First-principles data

TASK predicts that C interstitial near the 4H-SiC(112̄0)/nitrided SiO₂ interface (2.3 Å into the 4H-SiC from interface 2, bonded to 1 C + 1 N + 1 Si at charge +2, bonded to 4 Si at charge -1) (remark: one site in one model; one charge is only metastable; the defect moves or rebonds away from this site; its depth differs with its charge; the same calculation in HSE06 missed its lab check) has a transition level above valence band of 4H-SiC (+2/+1) of -0.98 eV.